DFT (r2SCAN) run on BaMn2Bi2 (I4/mmm) finished: volume = 30.0 Å³/atom
r²SCAN fit to orders run on AgCr2Te3I (Ima2, orthorhombic) finished: magnon bandwidth by the fit to orders = 118 meV, Curie-Weiss temperature by the fit to orders = 451 K, spin-wave stiffness by the fit to orders = 129 meV Å²
DFT (r2SCAN) run on ordered Cd0.1Zn0.9 (P-6m2, hexagonal) finished: net magnetic moment = 0.00 μB/atom
hybrid DFT (HSE06) run on Li9Ni2O4F5 (Immm) finished: computed band gap = 4.03 eV
DFT (PBE) run on n = 3 Ruddlesden–Popper Sr4Ti3O10 finished: net magnetic moment = 0.00 μB/atom
DFT (r2SCAN) run on Hg2SnSe4 (I-4, tetragonal) finished: computed band gap = 0.62 eV
DFT (PBE) run on HfIrSi (Pnma, orthorhombic) finished: computed band gap = 0.00 eV; vs measured: band gap 0 eV (C37 (Co2Si type), a metal, no gap)
r²SCAN+rVV10 run on MoOCl3 (P42/mnm, tetragonal) finished: volume = 21.5 Å³/atom
DFT (r2SCAN) run on PtAu (P63mc, hexagonal) finished: volume = 16.3 Å³/atom
DFT (r2SCAN) run on SrAgGe (P-6m2) finished: volume = 24.9 Å³/atom
r²SCAN+U run on LiMnSi2O6 (P21/c, monoclinic) finished: volume = 10.3 Å³/atom
r²SCAN+U run on Sr2FeO3Cl (P4/nmm, tetragonal) finished: net magnetic moment = 0.00 μB/atom
r²SCAN+rVV10 run on ReBr2Cl2 (Fdd2) finished: volume = 25.3 Å³/atom
DFT (r2SCAN) run on LaMn2Ni3 (P6/mmm, hexagonal) finished: volume = 15.8 Å³/atom
hybrid DFT (HSE06) run on TlLuTeSe (P21/m) finished: computed least direct gap = 1.99 eV
hybrid DFT (HSE06) run on SnP2Se6 (R3, rhombohedral) finished: computed band gap = 1.19 eV